Computed values

| compound | symmetry | system | method | remark | result | experiment |
|---|---|---|---|---|---|---|
| Cs2AgAuTe2 | P-6m2 | -0.5% uniaxial strain along [0001] | PET-OMat-S+D3(BJ) (machine-learned potential) | - | V/N 36.3 Å^3/atom | - |
| monoclinic VWS2Se2 | No. 8 | - | r²SCAN+rVV10 | - | density of electronic states g(E) within roughly 0.2 eV on either side of the Fermi level 0.466 states/eV per atom | - |
| tetragonal CrWPt10 | No. 139 | - | GGA-PBEsol | - | incompressibility 286 GPa | - |
| ZnSc2SSe3 | P1 | - | r2SCAN meta-GGA | - | CBM effective mass 1.23 m_0 | - |
| VRuO4 | Cmmm | on the lattice of TaRuO4 | r2SCAN meta-GGA | - | wavenumber of the lowest-lying optical phonon at the Brillouin zone centre (negative if imaginary) -319.7 cm^-1 | - |
| Mo6AlGe | Pm-3 | - | HSE06 hybrid DFT | - | wavenumber of the lowest-lying optical phonon at the Brillouin zone centre (negative if imaginary) 148.2 cm^-1 | - |
| GaAsS4 | I-4 | at 3 GPa | rev-vdW-DF2 | - | V/N 21.2 Å^3/atom | - |
| Sc2SiGe | Amm2 | +2.25% shear strain between [010] and [001] | DFT-LDA | - | density of electronic states g(E) within roughly 0.2 eV on either side of the Fermi level 0.533 states/eV per atom; Fermi velocity averaged over the Fermi surface 4.191 10⁵ m/s | - |
| BaCaOS | P63mc | - | SevenNet-l3i5 (machine-learned potential) | - | V/N 26.5 Å^3/atom | - |
| triclinic C2INO | No. 2 | - | r²SCAN+D3(BJ)-ATM | doubtful | mh* (harmonic average over directions) 2.320 m_0 | - |
| thortveitite-type cadmium pyrovanadate | - | - | r2SCAN meta-GGA | - | average distance between Cd and its 6 nearest neighbours 2.310 Å | - |
| B2NP | P-4m2 | +0.8% biaxial strain in the (001) plane | HSE06@PBE | - | theoretical band gap 1.29 eV | - |
| tetragonal Nb3W5 | No. 119 | - | r²SCAN+SOC | - | V/N 16.5 Å^3/atom | - |
| hexagonal NaLuO2 | No. 194 | - | HSE06+BSE | - | n at 589 nm including e–h interaction 1.993 | - |
| trigonal SnB2O3Br2 | No. 157 | - | DFT-LDA | - | theoretical Eg (direct) 0.644 eV | - |
| chalcopyrite zinc germanium arsenide | No. 122 | P = 2 GPa | TASK | - | theoretical Eg (direct) 1.273 eV | ZnGeAs2 (I-42d) at ambient pressure: band gap 1.15 eV |